1. amorphous InGaZnO4, O atom (bonded to 4 In; 3.32 Å from the defect) at an O vacancy holding two H (charge 0; as two H on metals; the missing O was bonded to 3 In and 1 Zn; nearest metals In at 2.1 Å, In at 2.3 Å, Zn at 2.3 Å, In at 2.4 Å and Zn at 2.9 Å): HSE06 on r2SCAN geometries (remark: such values missed their lab check; a learned potential made the glass; includes a lasting rearrangement of the glass) ¹⁷O quadrupolar coupling constant C_Q 2.07 MHz
2. monoclinic HfO2, N_O-Si_Hf pair, charge 0, spin 1/2, on the O site with 4 Hf at a mean 2.20 Å, about C1 symmetry, nucleus: O with 3 Hf at 2.04 to 2.12 Å, 3.16 Å from the atom with the most spin: hybrid DFT (HSE06) (remark: this charge is never the stable one) ¹⁷O isotropic hyperfine coupling constant -2.88 MHz, A_dip(¹⁷O) (A∥ = A_iso + 2A_dip) -2.31 MHz, ¹⁷O nuclear quadrupole coupling e²Qq/h -0.70 MHz, asymmetry parameter of the electric-field-gradient (EFG) tensor 0.17, ∫(ρ↑ − ρ↓) dV over the atom's Voronoi cell 0.014 electrons, p contribution to the site's PAW-sphere spin magnetisation 0.010 electrons
3. clean RuAl(110), C atom (in C11H22HfN3; bonded to H and 2 C, and to Ru of the surface; one of 2 alike) of reacted HfCp(NMe2)3 (split into C11H22HfN3 (on Al and Ru) and H (on Ru)), adsorbate coverage of 1.00 per nm²: r2SCAN on r2SCAN+rVV10 geometries (remark: other products may be lower) Bader atomic charge q(C) in the electronic ground state -0.18 e, Bader charge of C with the core hole (hole charge included) -1.24 e, gain in QTAIM electron population of the adsorbate due to the core hole (exaggerates the charge transfer) 0.77
4. MIM structure with a monoclinic HfO2(010) dielectric and TiN(001) electrodes, O atom (bonded to 3 Hf at 2.04 to 2.15 Å; 3.1 Å from the defect's centre; 4.4 Å into the monoclinic HfO2(010) from the electrode's outer plane) at an O vacancy (4.3 Å into the monoclinic HfO2(010) from the electrode's outer plane) in a stack: LAK ΔSCF on r2SCAN geometries (remark: atoms' shifts narrowly missed their lab check; one small model of the interface; the stack has a lower, rebuilt form; includes a wider rearrangement of the stack; the oxide's binding energies are probably too high) O 1s core-level binding energy referenced to E_F and calibrated against one experimental peak 531.90 eV
5. wurtzite (B4) ZnO with a bare (10-10) surface, surface Zn atom (bonded to 3 O, and to O of the adsorbate; 0.1 Å above the adsorbate-free surface's top heavy atom; one of 2 alike) beside the adsorbed product of the step MoO2Cl* → MoO2* + Cl* (earlier: MoO2Cl2 dissociates at its bond to Cl), adsorbate coverage of 0.75 per nm²: HSE06 ΔSCF on r2SCAN+rVV10 geometries (remark: its lab check passed, but had no case like this; the product may have lower forms) E_B(Zn 2p3/2) − E_B(substrate Zn 2p3/2) -0.10 eV
6. CH2CCHC(CH2)O on (010)-oriented ScSi with a mixed Sc/Si terminating layer (crystal axes chosen so that c < a < b): rev-vdW-DF2 shortest C–Sc bond length between adsorbate and surface 2.25 Å, shortest O–Sc bond length between adsorbate and surface 2.00 Å, d_max(C-C) within the adsorbate 1.48 Å, r(C–O) within the adsorbate 1.33 Å
7. beta-Si3N4, Re_Si, overall spin moment 1 μB when the defect charge is +2, 2 μB when it is +1: HSE06 + one-dimensional multiphonon theory (remark: other routes probably dominate; such values missed their lab check badly, and real capture can be far faster) σ_p (direct multiphonon, 300 K, q = +1) 5.7e-21 cm², σ_p (direct multiphonon, 150 K, q = +1) 4.6e-22 cm², σ_p (direct multiphonon, 450 K, q = +1) 1.7e-20 cm², C_p (300 K, direct multiphonon capture, defect charge q = +1 before capture) 6.6e-14 cm³/s, apparent activation energy E_σ for hole capture at charge +1, from the cross-section near 300 K 0.08 eV
8. NiAl [Pm-3m], Cu_Al: DFT (r2SCAN) defect relaxation volume (216-site supercell) -1.8 Å^3, shortest defect–Ni distance 2.51 Å, QTAIM charge of the Cu defect atom -0.11 e
9. the reaction SiIN(CH3)2* → SiN(CH3)2* + I* on Si-terminated TiSi(210) (axes b < c < a): optB88-vdW//rev-vdW-DF2 (remark: not checked against measurements) energy change of the surface reaction, each species adsorbed on its own 0.02 eV
10. quartz (SiO2) [P3_221], C_O-Mg_Si pair, q = +1, point group C1: DFT (r2SCAN) shortest C–O bond length at the defect (72-site supercell, single k-point) 1.351 Å, total magnetic moment (spin contribution) 1 μ_B
11. amorphous In-Ga-Zn oxide (In:Ga:Zn = 1:1:2), O atom (bonded to 1 In, 1 Ga and 1 Zn; 2.80 Å from the defect) at an O vacancy (charge 0; the missing O was bonded to 1 Ga and 3 Zn; nearest metals Ga at 1.4 Å, Zn at 1.7 Å, Zn at 2.0 Å, Zn at 2.2 Å and In at 2.9 Å): HSE06 on r2SCAN geometries (remark: such values missed their lab check; a learned potential made the glass) ¹⁷O quadrupolar coupling constant C_Q 4.93 MHz
12. trivalent silicon defect bonded to three oxygen atoms near the SiO2/Si(001) interface in model 2, 2.6 Å into the amorphous SiO2 from interface 1, total charge 0, reaction: Si• + H2O → Si-OH + H: r2SCAN + transition-state theory with a kT/h prefactor (remark: one path at one site in one model; not checked against measurements) log10 k_f (k_f in s⁻¹, ZPE-corrected) at 125 °C 2.8, log10 k_f (k_f in s⁻¹, ZPE-corrected) at 400 °C 7.1, zero-point-corrected log10 of the reverse reaction rate in s⁻¹ at 125 °C -5.6, zero-point-corrected log10 of the reverse reaction rate in s⁻¹ at 400 °C 2.2